Within DFT-r2SCAN, Au₅Ir₃Te₆ (Cmcm) is found to have a formation energy from the elements of -0.1 eV/atom.
TiReSi4 (P4/mmm) was studied in DFT-r2SCAN, where its magnetic moment per atom equals 0.0 μB per atom.
Ag₆Be₃Sn₂MoTe₁₁Cl (Cm) was studied in r²SCAN+rVV10 (remark: the magnetic order is undecided), where its magnetic moment per atom equals 0.1 μB per atom.
Within DFT-r2SCAN, LaIr₄Hg (P6₃mc) (no spin) is found to have a formation energy from the elements of -0.3 eV/atom.
Within DFT-HSE06, BaMg₂P₂ (Pnma) is found to have a formation energy from the elements of -1.0 eV/atom.
Within DFT-r2SCAN, BaPd2Se3 (P212121) is found to have a theoretical minimum direct energy gap of 0.82 eV.
Within DFT-HSE06, PbZr₂O₆ (P2₁/c) is found to have a theoretical E_gap of 2.2 eV.
Ca₃MgS₄ (Cmmm) was studied in DFT-r2SCAN, where its theoretical density equals 2.61 g/cc, its energy relative to the most stable decomposition products equals 35 meV per atom and its cohesive energy of the solid equals 4.70 eV/atom.
Within DFT-r2SCAN, a neutral sulfur vacancy in LiCa₃SiS₃ (I4̄3m) (S-rich) is found to have a defect formation enthalpy ΔH_f of 5.2 eV.
Pt₃Tl₂Ga (P6/mmm) was studied in DFT-r2SCAN, where its theoretical density equals 14.41 g/cc, its energy relative to the most stable decomposition products equals 14 meV per atom, its cohesive energy of the solid equals 4.37 eV/atom and its D(E_F) equals 0.24 per eV per atom.
Mn₃CuAl₃Si (Amm2) was studied in DFT-r2SCAN, where its modulus of rigidity equals 73 GPa and its Young's modulus equals 179 GPa.
MgV₂O₆ (C2/m) was studied in DFT-r2SCAN, where its K_0 equals 40 GPa.